Formula  Symmetry  System  Theory  Anisotropic Eliashberg T_c (r2SCAN, with any spin-orbit correction) [K]
Y4RhAl12  Im-3m  -  anisotropic Eliashberg theory in r²SCAN  0.0
Ti2NbGaH  P4/mmm  spin-orbit: if heavy  anisotropic Eliashberg theory in r²SCAN  14.2
orthorhombic LiB2C2  Pnnm  spin-orbit: if heavy  anisotropic Eliashberg theory in r²SCAN  32.0
monoclinic Zn2Zr4O  C2/m  -  anisotropic Eliashberg theory in r²SCAN  6.6
tetragonal AlBaGe3  I4mm  spin-orbit: if heavy  anisotropic Eliashberg theory in r²SCAN  1.8
trigonal Nb2Zr  P-3m1  spin-orbit: if heavy  anisotropic Eliashberg theory in r²SCAN  15.5
tetragonal Nb4N3  -  -  anisotropic Eliashberg theory in r²SCAN  14.7
rock salt zirconium monoarsenide  -  spin-orbit: if heavy  anisotropic Eliashberg theory in r²SCAN  7.9
K3Sr2P  R-3m  spin-orbit: if heavy  anisotropic Eliashberg theory in r²SCAN  0.0
tetragonal ordered YSe0.75S0.25  I4/mmm  spin-orbit: if heavy  anisotropic Eliashberg theory in r²SCAN  7.1
Ti3Ru3AsP2  P3  spin-orbit: if heavy  anisotropic Eliashberg theory in r²SCAN  24.2
Ti9N8  P-31m  spin-orbit: if heavy  anisotropic Eliashberg theory in r²SCAN  4.1
monoclinic MoZr5  C2/m  spin-orbit: if heavy  anisotropic Eliashberg theory in r²SCAN  8.7
orthorhombic Ni2LiH4  Cmcm  spin-orbit: if heavy  anisotropic Eliashberg theory in r²SCAN  0.0
hexagonal CuNi2Ba2  P63mc  -  anisotropic Eliashberg theory in r²SCAN  0.0
cubic TcGe  P213  spin-orbit: if heavy  anisotropic Eliashberg theory in r²SCAN  2.4
hexagonal ZrInY2N2  P63/mmc  spin-orbit: if heavy  anisotropic Eliashberg theory in r²SCAN  0.1
CeCo4B4-type Rh4YB4  -  spin-orbit: if heavy  anisotropic Eliashberg theory in r²SCAN  13.7
orthorhombic Pd6PH2  Pmma  spin-orbit: if heavy  anisotropic Eliashberg theory in r²SCAN  11.0
V4SiC3  P63/mmc  -  anisotropic Eliashberg theory in r²SCAN  14.8
Nb4CoNi  P4/mcc  spin-orbit: if heavy  anisotropic Eliashberg theory in r²SCAN  3.6
cubic Cu3MgH  Pm-3m  spin-orbit: if heavy  anisotropic Eliashberg theory in r²SCAN  49.7
Y2NiBe2Si  Pmm2  spin-orbit: if heavy  anisotropic Eliashberg theory in r²SCAN  0.9
cubic Ti8CN7  Fm-3m  -  anisotropic Eliashberg theory in r²SCAN  7.8
rhombohedral ordered Zr0.5Ti0.5N  R-3m  spin-orbit: if heavy  anisotropic Eliashberg theory in r²SCAN  13.0
tetragonal PdLiH2  P4/mmm  spin-orbit: if heavy  anisotropic Eliashberg theory in r²SCAN  5.4
rhombohedral Zr3O2  R-3c  -  anisotropic Eliashberg theory in r²SCAN  0.0
orthorhombic Ti4SiN2  Cmcm  -  anisotropic Eliashberg theory in r²SCAN  0.7
monoclinic Sc6S5  C2/m  -  anisotropic Eliashberg theory in r²SCAN  0.2
rock salt scandium monosulphide  Fm-3m  -  anisotropic Eliashberg theory in r²SCAN  9.2
cubic MgLi  Fd-3m  spin-orbit: if heavy  anisotropic Eliashberg theory in r²SCAN  0.0
MoTc6C  R-3  spin-orbit: if heavy  anisotropic Eliashberg theory in r²SCAN  23.1